Calculated properties

* bulk diffusion of Bi in fcc Rh: r2SCAN (remark: this method missed its lab check) activation energy of diffusion, E_a, with any defect formation energy included 3.18 eV
* hydroxylated α-Al2O3(0001), with 15.3 bridging OH per nm², reaction O-H* + In(acac)3 → O-In(acac)2* + Hacac (first ligand exchange), 1.37 nm² cell: r2SCAN+rVV10 change in zero-point energy upon adsorption, before any reaction 0.00 eV, ΔZPVE from isolated reactants to isolated products 0.01 eV
* amorphous ternary oxide containing gallium and zinc in a mole ratio of 1 to 2, Ga atom (bonded to 4 O; 3.42 Å from the defect) at an O vacancy holding one H (charge +1; as H on metal; the missing O was bonded to 4 Zn; nearest metals Zn at 1.7 Å, Zn at 1.9 Å, Zn at 2.1 Å, Zn at 2.4 Å and Zn at 3.4 Å): r2SCAN (remark: not checked against measurements; a learned potential made the glass; without the cell's charged background, about 0.2 eV higher per unit of positive charge; with the core hole its sign may differ) initial-state Ga 1s core-level binding energy shift relative to the Ga average in the defect-free film 0.02 eV, initial-state Ga 1s core-level binding energy shift relative to the same atom in the defect-free structure -0.06 eV
* B-Nb2O5 in C2/c, Ca on Nb's site: r2SCAN with HSE06 band edges (remark: the host's gap is unsure; the carriers probably lie mostly on the host's atoms) (-/3-) CTL above the VBM 1.46 eV
* reaction [Ti(C5H7O2)(OH)3(H2O)] + C5H8O2 ⇌ [TiO(C5H7O2)2(H2O)] + 2 H2O in aqueous solution, ligand, in any protonation state: acetylacetonate: LC-ωPBE-D3(BJ)/SMD//B3LYP-D4 with no outer waters (remark: not checked against measurements, and ωB97M-V/SMD's mean absolute error on binding constants is 9.3 log units) log K at 25 °C 3.2
* gas-phase dissociative electron attachment e⁻ + Pd(NH2)(acac) → Pd(NH2)⁻ + acac, acac: acetylacetonato: PBE0-D3(BJ)//ωB97X-D3(BJ) (remark: not checked against measurements) thermodynamic energy threshold E_thr at 0 K 1.80 eV
* aqueous cleavage of the Si-O bond of Si(OSiH3)2(O⁻)-OSiH3 (a cluster model of SiO2 in an alkali) by HF, 3 further explicit waters, etchant at 1 mol/L, associative path: ωB97M-V/SMD//B3LYP-D4 (remark: this method missed its lab check) Gibbs free energy of the reactant complex relative to the separated reactants at 25 °C -31.7 kJ/mol, Gibbs free energy of the first transition state (Si-F bond formation) relative to the separated reactants at 25 °C -13.5 kJ/mol, free energy ΔG of the reaction intermediate referenced to infinitely separated reactants (adduct, 25 °C) -29.5 kJ/mol, ΔG‡(TS2) with respect to the separated reactants for Si–O bond scission at 25 °C 18.5 kJ/mol, ΔG of the product complex vs. separated reactants (25 °C) -22.0 kJ/mol
* H-passivated Si(001)-2×1, reaction GeH3(g) + H* → GeH4(g) (abstraction by a radical) at a surface Ge atom next to Si, 2.36 nm² cell: rev-vdW-DF2//r2SCAN+rVV10 (remark: not checked against measurements) binding energy of the reactant to the surface (negative if bound) -0.23 eV, reaction energy from separated reactants to separated products -0.58 eV, ΔE_rxn from separated reactants to products still adsorbed on the surface -0.77 eV, desorption energy E_des of the gaseous product 0.18 eV
* a-InGaZnO (In:Ga:Zn = 1:2:1), O atom (neighbours Ga at 1.90 Å (which has 5 O), Ga at 1.92 Å (4 O), Zn at 2.08 Å (4 O), Zn at 2.31 Å (4 O)), defect-free, quenched sample 8, rearranged to a lower form, 1 eV broadening, energy scale calibrated to ZnO's measured peak: r2SCAN with a full core hole (remark: not checked against measurements; a learned potential made the glass) absolute height of the 1st of 2 peaks in the oxygen K-edge absorption spectrum 1.22 Mb, absolute height of the 2nd of 2 peaks in the oxygen K-edge absorption spectrum 1.14 Mb
* fluorinated anatase TiO2(101), with 5.2 terminal F and 5.2 bridging F per nm², after adsorbing 1.7 HF per nm², 1.16 nm² cell: r2SCAN+rVV10 (remark: a rebuilt layer, which a real surface needn't reach; from a provisional projection) mean H-O ICOHP for added hydrogen bonded to 1 O -9.16 eV, mean ICOBI per H–O bond, added H with 1 O neighbors 0.76
* Sr/W-codoped Hf0.5Zr0.5O2 in the antipolar Pbca phase, 3.12 cation% Sr and 3.12 cation% W, stress-free, one quasi-random Hf15Zr15SrWO64 cell: HSE06 on r2SCAN+rVV10 geometries (remark: not checked against measurements) calculated bandgap (counting any defect levels) 3.83 eV
* amorphous In-Ga-Zn oxide (In:Ga:Zn = 4:2:3), Zn atom (neighbours O at 1.90, 2.07 and 2.08 Å; H at 1.57 Å; nearest metal In at 3.07 Å; 1.57 Å from the defect) at an O vacancy holding one H (charge -1; as H on metal; the missing O was bonded to 3 In and 1 Zn; nearest metals In at 2.0 Å, In at 2.0 Å, Zn at 2.3 Å, In at 2.7 Å and Zn at 3.2 Å): r2SCAN ΔSCF (remark: not checked against measurements; a learned potential made the glass; it may ionize in a larger cell; metals trap two of the electrons, and in HSE06 such forms are almost never as stable as charge +1; without the cell's charged background, about 0.2 eV higher per unit of positive charge) E_B(Zn 2p) − ⟨E_B(Zn 2p, defect-free film)⟩ -0.17 eV
* bare (111) surface of cubic bixbyite In2O3, surface In atom (bonded to 5 O, and to S of the adsorbate; 0.8 Å below the adsorbate-free surface's top heavy atom; one of 2 alike) beside reacted H2S (split into SH (on In) and H (on O)), coverage 0.56 per nm²: HSE06 ΔSCF on r2SCAN+rVV10 geometries (remark: its lab check passed, but had no case like this; its calibration, in a metal, may not carry over; other products may be lower) In 3d5/2 binding energy (referenced to the vacuum level of the adsorbate-free surface, calibrated to one measured line) 449.49 eV
* interstitial H near the interface of HfO2 on GaN(0001), 4.6 Å into the amorphous HfO2 from interface 2, the N face, (000-1), of GaN against HfO2, bonded to 1 O at charge +1, bonded to 3 Hf at charge -1, Fermi level at the VBM of GaN, against H2 molecules: r2SCAN (remark: one site in one model; not checked against measurements) formation energy (q = +1) -1.91 eV, formation energy (q = -1) 2.45 eV
* the gas-phase protolysis Nb(CH3O)2Cl3 + CH3OH → Nb(CH3O)3Cl2 + HCl: ωB97X-D3(BJ) entropy of activation at 298 K and 1 bar (singlet pathway, from separated reactants) -167.5 J/(mol K), change in zero-point energy on going from the free reactants to the singlet transition state -7.0 kJ/mol
* zircon-type hafnium silicate, H_i-V_Hf associate, charge -1: r2SCAN (remark: such values missed their lab check) initial-state chemical shift of the silicon 2p binding energy for one atom 2.8 Å from the centre of the defect, referenced to the perfect lattice -0.82 eV, initial-state chemical shift of the oxygen 1s binding energy for one atom 2.8 Å from the centre of the defect, referenced to the perfect lattice -1.54 eV, initial-state chemical shift of the oxygen 1s binding energy for one atom 2.9 Å from the centre of the defect, referenced to the perfect lattice 2.30 eV, initial-state chemical shift of the silicon 2p binding energy for one atom 3.0 Å from the centre of the defect, referenced to the perfect lattice 0.02 eV, initial-state chemical shift of the silicon 2p binding energy for one atom 3.3 Å from the centre of the defect, referenced to the perfect lattice -0.11 eV, initial-state O 1s ΔBE referenced to the defect-free host (1 atom, distance to defect center 3.5 Å, algebraic minimum over 2 nonequivalent sites at that distance) -0.37 eV
* α-cristobalite SiO2(101) surface with 4.9 single silanol groups per nm², band of the Hf-O stretch of OH bonded to Hf and Ta (mixed with the Ta-O stretch of OH bonded to Hf and Ta; one mode per cell) at the reacting site after the step Ta-O-H* + HfCl4 → Ta-O-HfCl3* + HCl (earlier: TaCl5 binds at O-H and loses Cl as HCl, then H2O replaces the grafted group's Cl with OH, releasing HCl (four times)), 1.6 nm² cell: rev-vdW-DF2 (remark: such values missed their lab check in r2SCAN+rVV10; the product may have lower forms) harmonic normal-mode frequency 425 cm-1
* splitting of surface-bound WOCl4 into adsorbed WOCl3 and one chlorine adatom on the silicon-terminated (112) face of tetragonal WSi2 precovered with 5.6 iodine atoms per square nanometer, 1.24 nm² cell: RPBE//rev-vdW-DF2 (remark: the layer has a lower arrangement that the search missed; the barrier may be too high, as the path starts above the reactants' lowest state; the saddle has no imaginary mode on a rigid slab; the surface itself rearranges; the layer rearranges into a higher form than its reference, and a lower one may exist; may include a further rebuilding of the surface; any barrier to entering the layer is left out) transition-state level on the energy profile, with the gas-phase reactant as zero 2.22 eV
* gas-phase DEA channel ZrCl3(NSi2H6) + e⁻ → ZrCl3 + NSi2H6⁻: CCSD(T)//ωB97X-D3(BJ) (remark: not checked against measurements) thermodynamic energy threshold E_thr at 0 K 1.72 eV
* a free-standing (11-20) film of 8 cation layers cut from hexagonal (P-3m1) La2O3, indexed on a 3.9 × 3.9 × 6.1 Å cell, with 2 H2O taken up on each face per 41 Å² cell: one-shot HSE06 on r2SCAN+rVV10 orbitals and geometries (remark: not checked against measurements) energy with respect to hexagonal bulk (P-3m1) and isolated H2O molecules at 0 K -28.4 meV per cation
* thermal ALD of Cu on Cu(111) from [Cu(iPr-amd)]2, then HI, then H2, doses: 10 Pa for 2 s then 100 Pa for 10 s then 100 Pa for 10 s, with 5 s purges, iPr-amd: N,N'-diisopropylacetamidinate: a mean-field microkinetic model on RPBE//rev-vdW-DF2 (worse than guessing on published processes) (remark: this model missed its lab check; the precursor already loosens a ligand as it lands; the model has no sink for the precursor's carbon, so any that stays limits growth; no growth of Cu; that may be false, as this functional puts deposition too far uphill) net Cu GPC at 100 °C 0.00 atoms/nm², net Cu GPC at 200 °C -0.011 atoms/nm²
* zinc blende AlN with P on 8.33% of the anion sites, stress-free, Al48P4N44 cell: LDA (remark: not checked against measurements) cell length a 4.425 Å
* interstitial H near the interface of SiO2 on the polar faces of Al0.25Ga0.75N, 1.5 Å into the amorphous SiO2 from interface 1, the metal face, (0001), of Al0.25Ga0.75N against SiO2, bonded to 1 O at charge +1, bonded to 1 Ga at charge -1: HSE06 (remark: one site in one model; the H stays a proton, with its electrons on the stack's own atoms; this method missed its lab check) effective Hubbard correlation energy U of the defect at charge 0 -1.76 eV
* β-gallium oxide in C2/m, Fe_Ga-F_O associate, charge 0, spin 2, on the O site with 3 Ga at a mean 1.91 Å and the Ga site with 6 O at a mean 2.00 Å, about C1 symmetry, nucleus: O with 2 Ga at 1.80 to 1.90 Å and 1 Fe at 2.06 Å, 2.06 Å from the atom with the most spin: HSE06 spin-up minus spin-down p occupation in the atom's PAW sphere 0.032 electrons